## PtAl2(100) surface (space group Fm-3m), 17.7 Å fluorite-type slab cut with steps, 4.17 × 8.34 Å surface cell, one face of the slab, the Pt at 1.03 Å below the outermost atom
r²SCAN results
Bader charge: -3.56 e
shortest Pt-Al distance: 2.504 Å

## TaAl3(101) surface (space group I4/mmm), D0₂₂, 17.5 Å slab, stepped surface, 5.04 × 7.40 Å surface cell at 73°, Ta atom 1.65 Å below the topmost atom
r²SCAN results
remark: r2SCAN probably overstates the clean faces' magnetism
Bader charge: -0.98 e
shortest Ta-Al distance: 2.672 Å
atomic magnetic moment: 0.19 μB

## TaN (space group P-6m2), (01-12) surface, WC-type structure, 16.3 Å slab, cut between atomic planes 0.42 Å apart, with N outermost on one side and Ta on the other, reconstructed in a cell of 2.94 × 11.69 Å, on the side cut with N outermost, for the N atom 1.18 Å below the outermost atom
r²SCAN results
remark: r2SCAN probably overstates the clean faces' magnetism
Bader charge: -1.68 e
shortest N-Ta distance: 2.203 Å
atomic magnetic moment: 0.00 μB